{"compound": "Cr3Mo3Ge2", "space_group": "R32", "system": "1 + 1 superlattice", "method": "SevenNet-0 (machine-learned potential)", "Debye temperature from elastic wave velocities [K]": 353.6}
{"compound": "CoIrCr", "space_group": "P21/m", "method": "MACE-MPA-0 (machine-learned potential)", "Debye temperature from elastic wave velocities [K]": 448.4}
{"compound": "Ni2BC", "space_group": "C2/m", "system": "2 + 2 superlattice", "method": "DFT-PBEsol", "Debye temperature from elastic wave velocities [K]": 555.3}
{"compound": "Cd2HgMgSe4", "space_group": "I-4", "system": "1 + 1 superlattice", "method": "PET-OMat-S+D3(BJ) (machine-learned potential)", "Debye temperature from elastic wave velocities [K]": 175.0}
{"compound": "HfZrFe7", "space_group": "Cm", "system": "1 + 1 superlattice", "method": "PET-OMat-S (machine-learned potential)", "Debye temperature from elastic wave velocities [K]": 328.4}
{"compound": "Cu2LaCaSi2Ge2", "space_group": "Amm2", "system": "1 + 1 superlattice", "method": "PET-OMat-S (machine-learned potential)", "Debye temperature from elastic wave velocities [K]": 328.3}
{"compound": "PdVTa", "space_group": "P4mm", "system": "1 + 1 superlattice", "method": "PET-OMat-S (machine-learned potential)", "Debye temperature from elastic wave velocities [K]": 283.9}
{"compound": "W2TiTa", "space_group": "P4/mmm", "system": "1 + 1 superlattice", "method": "DFT-PBEsol", "Debye temperature from elastic wave velocities [K]": 286.4}
{"compound": "Ir4PdV", "space_group": "C2/m", "method": "MACE-MPA-0 (machine-learned potential)", "Debye temperature from elastic wave velocities [K]": 401.4}
{"compound": "Pd5Fe", "space_group": "Cmmm", "method": "PET-OMat-S (machine-learned potential)", "Debye temperature from elastic wave velocities [K]": 314.2}
{"compound": "VCoSe3", "space_group": "P21/m", "method": "MACE-MPA-0 (machine-learned potential)", "Debye temperature from elastic wave velocities [K]": 290.1}
{"compound": "Mo2CaSrO8", "space_group": "I-4", "system": "1 + 1 superlattice", "method": "PET-OMAD-S+D3(BJ) (machine-learned potential)", "Debye temperature from elastic wave velocities [K]": 393.7}
{"compound": "Sn2Nb3Hf3", "space_group": "R32", "system": "1 + 1 superlattice", "method": "PET-OMat-S (machine-learned potential)", "Debye temperature from elastic wave velocities [K]": 219.0}
{"compound": "PbSnBa2O6", "space_group": "P4/mmm", "system": "1 + 1 superlattice", "method": "DFT-PBEsol", "Debye temperature from elastic wave velocities [K]": 430.1}
{"compound": "ZrHfCSi", "space_group": "Pm", "method": "SevenNet-l3i5 (machine-learned potential)", "Debye temperature from elastic wave velocities [K]": 429.1}
{"compound": "Au5Ti", "space_group": "Cmmm", "method": "PET-OMat-S (machine-learned potential)", "Debye temperature from elastic wave velocities [K]": 160.1}
{"compound": "Ca2Pd2Ga", "space_group": "Fdd2", "method": "PET-OMat-S (machine-learned potential)", "Debye temperature from elastic wave velocities [K]": 246.9}
{"compound": "ordered Sc0.5In0.5N", "space_group": "Pmn21", "system": "2 + 2 superlattice", "method": "DFT (r2SCAN)", "Debye temperature from elastic wave velocities [K]": 417.6}
{"compound": "Ag2AlInSe4", "space_group": "Pm", "system": "1 + 1 superlattice", "method": "PET-OMat-S (machine-learned potential)", "Debye temperature from elastic wave velocities [K]": 178.5}
{"compound": "La2TeSO2", "space_group": "Aem2", "system": "2 + 2 superlattice", "method": "SevenNet-l3i5 (machine-learned potential)", "Debye temperature from elastic wave velocities [K]": 260.4}
{"compound": "Ga7MgCaSr", "space_group": "Pmm2", "system": "1 + 1 superlattice", "method": "PET-OMat-S (machine-learned potential)", "Debye temperature from elastic wave velocities [K]": 268.0}
{"compound": "Pb2Si5Ge5", "space_group": "Pm", "system": "1 + 1 superlattice", "method": "PET-OMat-S (machine-learned potential)", "Debye temperature from elastic wave velocities [K]": 297.0}
{"compound": "PtAlIn", "space_group": "P4/nmm", "system": "1 + 1 superlattice", "method": "DFT (r2SCAN)", "Debye temperature from elastic wave velocities [K]": 239.4}
{"compound": "Bi2Ag2Sr2Se3S3", "space_group": "Pm", "system": "1 + 1 superlattice", "method": "SevenNet-0+D3(BJ) (machine-learned potential)", "Debye temperature from elastic wave velocities [K]": 182.7}
{"compound": "Sn3In3Ni4", "space_group": "P2/m", "system": "1 + 1 superlattice", "method": "DFT-PBEsol", "Debye temperature from elastic wave velocities [K]": 271.0}
{"compound": "TaMgCaN3", "space_group": "C2", "method": "PET-MAD-S 1.6 (machine-learned potential)", "Debye temperature from elastic wave velocities [K]": 450.8}
{"compound": "tungsten tetraboride", "space_group": "Immm", "method": "PET-OMat-S (machine-learned potential)", "Debye temperature from elastic wave velocities [K]": 761.2}
{"compound": "Al2Si2SbP", "space_group": "Pc", "system": "2 + 2 superlattice", "method": "PET-MAD-S 1.6 (machine-learned potential)", "Debye temperature from elastic wave velocities [K]": 421.5}
{"compound": "GaAlCu2O4", "space_group": "P-3m1", "system": "1 + 1 superlattice", "method": "MACE-MPA-0 (machine-learned potential)", "Debye temperature from elastic wave velocities [K]": 514.1}
{"compound": "GaLi2Rh", "space_group": "P21/m", "method": "PET-OMAD-S (machine-learned potential)", "Debye temperature from elastic wave velocities [K]": 318.7}
{"compound": "AlTlPSb", "space_group": "Pmm2", "method": "PET-OMat-S+D3(BJ) (machine-learned potential)", "Debye temperature from elastic wave velocities [K]": 223.7}
{"compound": "Cr4BC", "space_group": "P4/nbm", "system": "1 + 1 superlattice", "method": "DFT-PBEsol", "Debye temperature from elastic wave velocities [K]": 817.2}